DFT results

K2TeSe2 (Immm) by a symmetry test for piezoelectricity => maximum shear piezoelectric coefficient 0.0 pC/N
BaAgBr3 (Cmcm) by a symmetry test for piezoelectricity => maximum shear piezoelectric coefficient 0.0 pC/N
AgGa2O4H (R-3m, rhombohedral) by a symmetry test for piezoelectricity => maximum shear piezoelectric coefficient 0.0 pC/N
LaBi2O4Br (P4/mmm, tetragonal) by a symmetry test for piezoelectricity => maximum shear piezoelectric coefficient 0.0 pC/N